DFT results

formula & space group & method & remark & ΔH_f [eV per atom] \\
\hline
PbSnPd6Mg4 & C2/m & HSE06 & - & -0.79 \\
BiCsS2 & R3m & RPA@r2SCAN & doubtful: it includes the strain energy of another functional's geometry & -0.96 \\
Y6As2Sb3Bi & C2/m & OFR2 & doubtful: it includes the strain energy of another functional's geometry & -1.37 \\
PbSnAg2Te4 & Fmm2 & PET-OMat-S (machine-learned potential) & - & -0.18 \\
Mo5Ti2 & I4/mmm & SevenNet-l3i5 (machine-learned potential) & - & -0.18 \\
MgAl2HfO6 & P-3m1 & rev-vdW-DF2 & - & -3.17 \\
In2Sc2La2O & I4/mmm & HSE06 & - & -1.33 \\
C16H4Cl4P4 & P-1 & r2SCAN+D3(BJ) & - & 0.13 \\
RuPtCu2Al2 & Fmm2 & r2SCAN & - & -0.12 \\
In2V3TiC2 & P3m1 & HSE06 & - & -0.55 \\
Co8Al & I4/mmm & PBEsol & - & -0.10 \\
CaLaScCu6 & P6/mmm & PET-OMat-S (machine-learned potential) & - & -0.13 \\
In6Rh2Pt & P-3m1 & PBEsol & - & -0.22 \\
PtHfGe & P-62m & PBEsol & - & -0.92 \\
YLi3Sb2 & P-3m1 & PET-OMat-S (machine-learned potential) & - & -0.83 \\
Zn5CuIr2 & I4/mmm & vdW-DF3-opt1 & doubtful: it includes the strain energy of another functional's geometry & -0.20 \\
TlRh2Nb2Sb & I-42d & LDA & doubtful: it includes the strain energy of another functional's geometry & -0.32 \\
NiFe2W & P4/mmm & PBEsol & - & -0.05 \\
Au5Ca & P6/mmm & PBEsol & - & -0.40 \\
Rh3Al3Si & R-3m & optB86b-vdW & doubtful: it includes the strain energy of another functional's geometry & -0.77 \\
TiZr2HfN2 & Amm2 & mBEEF & - & -1.31 \\
Ti3Cr2C2N3 & R3m & MACE-MPA-0 (machine-learned potential) & - & -0.94 \\
Zn2Ni9Fe & P4/mmm & PET-OMat-S (machine-learned potential) & - & -0.11 \\
La8Cu2Ag & C2/m & PBEsol & - & -0.07 \\